1. Ag2PdP2O7 (C2/c): HSE06 computed least direct gap 3.24 eV, computed band gap with spin-orbit coupling 3.12 eV
2. PrCe2Tl3S6 (C2/m): HSE06 (remark: 4f levels left out) computed least direct gap 2.74 eV
3. C9H10O3 (P2_1): HSE06 computed least direct gap 4.61 eV, computed band gap with spin-orbit coupling 4.56 eV
4. PtO2N2 (R-3m): HSE06 computed least direct gap 3.97 eV, computed band gap with spin-orbit coupling 3.39 eV, computed least direct gap with spin-orbit coupling 3.95 eV
5. TiLi2S3 (C2/m): r²SCAN computed least direct gap 1.16 eV
6. C6H16BrN (P2_1): r2SCAN+rVV10 computed least direct gap 5.71 eV
7. Nd2H2I3Br (P3m1): HSE06 (remark: 4f levels left out) computed least direct gap 4.03 eV, computed band gap with spin-orbit coupling 3.66 eV, computed least direct gap with spin-orbit coupling 3.87 eV
8. MoCu2KCl8 (P-1): HSE06 computed least direct gap 0.68 eV
9. LiAgSb2Se4 (P2/m): HSE06 computed least direct gap 0.99 eV, computed band gap with spin-orbit coupling 0.31 eV, computed least direct gap with spin-orbit coupling 0.92 eV
10. C26H30Cl2F2N4O2Pd (P-1): HSE06 computed least direct gap 3.92 eV, computed band gap with spin-orbit coupling 3.85 eV
11. TaLaBa2O6 (C2/m): HSE06 computed least direct gap 5.21 eV, computed band gap with spin-orbit coupling 5.08 eV, computed least direct gap with spin-orbit coupling 5.21 eV
12. Nd6Si4S17 (P-1): r²SCAN (remark: 4f levels left out) computed least direct gap 2.85 eV
13. PdAgLiF5 (C2/c): HSE06 computed least direct gap 2.66 eV
14. CoZnSr2O2Se2 (P3m1): HSE06 computed least direct gap 3.22 eV
15. CoYTeO6 (P-31c): HSE06 computed least direct gap 4.63 eV, computed band gap with spin-orbit coupling 4.63 eV
16. HgK2Se (Fm-3m): r2SCAN+rVV10 computed least direct gap 2.21 eV, computed band gap with spin-orbit coupling 1.94 eV
17. LaPS4 (P2_1/m): r2SCAN+rVV10 computed least direct gap 2.48 eV
18. C9H10ClN3O5Ru (P-1): r2SCAN+rVV10 computed least direct gap 2.75 eV
19. Sr4AsCl5 (C2/m): HSE06 computed least direct gap 2.91 eV, computed band gap with spin-orbit coupling 2.88 eV
20. MoCaSrBaO6 (F-43m): HSE06 computed least direct gap 3.50 eV, computed band gap with spin-orbit coupling 3.43 eV
21. Sr2AsN2 (C2/m): HSE06 computed least direct gap 1.10 eV
22. CuF3 (copper trifluoride) (Im-3): HSE06 computed least direct gap 3.78 eV
23. Re6Sr2S11 (R-3c): HSE06 computed least direct gap 2.23 eV, computed band gap with spin-orbit coupling 1.99 eV, computed least direct gap with spin-orbit coupling 2.04 eV
24. Fe3CaF9 (P2_1/m): HSE06 computed least direct gap 1.65 eV
25. PuPbNa2I8 (P2/m): r2SCAN+U computed least direct gap 0.24 eV, computed band gap with spin-orbit coupling 0.10 eV
26. GaSr2SbSe5 (Cmc2_1): HSE06 computed least direct gap 1.81 eV, computed band gap with spin-orbit coupling 1.31 eV, computed least direct gap with spin-orbit coupling 1.77 eV
27. VInHgCl6 (C2): HSE06 computed least direct gap 1.38 eV, computed band gap with spin-orbit coupling 1.35 eV
28. Cd2Ba2As2O (P6_3/mmc): HSE06 computed least direct gap 1.01 eV, computed band gap with spin-orbit coupling 0.92 eV
29. Mn2K3Cl2F5 (I4/mmm): HSE06 computed least direct gap 5.57 eV
30. In2Cu2Te3S (C2): HSE06 computed least direct gap 0.99 eV, computed band gap with spin-orbit coupling 0.82 eV, computed least direct gap with spin-orbit coupling 0.82 eV
31. SrTeO3 (strontium tellurite) (R-3): HSE06 computed least direct gap 5.09 eV, computed band gap with spin-orbit coupling 4.70 eV, computed least direct gap with spin-orbit coupling 5.08 eV
32. Cs2OsCl6 (cesium hexachloroosmate(IV)) (Fm-3m): HSE06 computed least direct gap 1.63 eV